First-principles data

## N_O defect near the interface between amorphous HfO2 and the amorphous InGaZn4O7 beneath it, z = 1.7 Å into a-HfO2 (z = 0 at interface 2), bonding neighbors: 3 Hf
HSE06 hybrid DFT results
remark: one site in one model; shallow levels aren't counted; includes a wider rearrangement of the stack; a more oxidized form may be more stable
equilibrium trap charge state with EF at Ev of a-InGaZn4O7: 5 e
equilibrium charge state at EF = EC in a-InGaZn4O7: -1 e

## N_O defect near the interface between amorphous Al2O3 and the amorphous InGaZn4O7 beneath it, a-Al2O3 side of interface 1, d = 0.3 Å
TASK results
remark: one site in one model; shallow levels aren't counted; includes a wider rearrangement of the stack; a charge that is stable in HSE06 wasn't tried in r2SCAN
equilibrium trap charge state with EF at Ev of a-InGaZn4O7: 4 e
equilibrium charge state at EF = EC in a-InGaZn4O7: -1 e